ωB97M-V/SMD//B3LYP-D4 with no outer waters gives [Ba(C4H4O6)(OH)(H2O)5]− in water (distorted dodecahedral, singlet, ligand bound by 2 carboxyl O, protonated at alcohol O ×2; ligand, in any protonation state: L-tartrate) a lowest Wiberg bond order from Ba to the ligand's carboxyl O of 0.04, a highest Wiberg bond order from Ba to the ligand's carboxyl O of 0.05, a Wiberg bond order from Ba to hydroxide of 0.06 and a highest Wiberg bond order from Ba to water of 0.04.